{"formula": "oxygen vacancy near the a-HfO2/a-Al2O3 interface", "case": "a-Al2O3 side, 5.1 Å from interface 2, site with 3 Al nearest neighbors", "xc": "HSE06 hybrid DFT", "remark": "one site in one model; a metastable level; not converged with the cell's size; a lower structure may be missing; this method missed its lab check", "+2/+1 CTL referenced to the VBM of amorphous HfO2 [eV]": 3.62, "EC − Et (+2/+1, a-HfO2) [eV]": 1.94, "+2/+1 CTL referenced to the VBM of amorphous Al2O3 [eV]": 3.57, "EC − Et (+2/+1, a-Al2O3) [eV]": 1.86}
{"formula": "hydrogen interstitial close to the amorphous HfO2/amorphous SiO2 interface", "case": "host a-HfO2, depth from interface 2: 5.5 Å, bonded neighbors: 1 O at q = +2, 3 Hf at q = -1", "xc": "HSE06 hybrid DFT", "remark": "one site in one model; a metastable level; the H stays a proton, with its electrons on the stack's own atoms; this method missed its lab check", "0/-1 CTL referenced to the VBM of amorphous HfO2 [eV]": 2.72, "EC − Et (0/-1, a-HfO2) [eV]": 2.84, "0/-1 CTL referenced to the VBM of amorphous SiO2 [eV]": 3.27, "EC − Et (0/-1, a-SiO2) [eV]": 4.20}